Calculated properties

Q: What does GGA-PBEsol give for TaAg (Cmme, No. 67)?
A: The mean atomic volume is 17.1 Å3/atom.